r2SCAN predicts that the (10-10) surface of Y2BiSe (space group P63/mmc) has an E$_{vac}$ − E$_{F}$ of 3.7 eV. r2SCAN gives iridium silicide (Ir$_{4}$Si$_{3}$) (space group P$\bar{3}$m1) a magnetic moment of 0.0 μB per atom. r2SCAN+rVV10 gives copper hafnium ruthenium sulfide (Cu$_{2}$HfRuS$_{5}$) (space group Pmn2$_{1}$) an atomic volume of 17 Å^3/atom. r2SCAN predicts that lanthanum tungsten nitride (LaW$_{2}$N$_{3}$) (space group I$\bar{4}$m2) has a formation energy per atom of -0.8 eV atom⁻¹.